{"formula": "monoclinic HfO₂", "sg": "P2₁/c, monoclinic", "case": "complex formed by substitutional C on the O site and substitutional Nb on the Hf site, charge 0, spin 1/2, on the O site with 4 Hf at a mean 2.20 Å, about C1 symmetry, nucleus: O with 1 Nb at 2.03 Å and 2 Hf at 2.08 to 2.13 Å, 2.73 Å from the atom with the most spin", "xc": "HSE", "remark": "this charge is never the stable one", "principal component of A(¹⁷O) with the smallest absolute value [MHz]": -3.24, "oxygen-17 hyperfine interaction tensor eigenvalue with the middle absolute value [MHz]": -3.92, "largest-magnitude principal value of the ¹⁷O hyperfine tensor [MHz]": -12.3, "A_iso^core(¹⁷O) [MHz]": 2.03}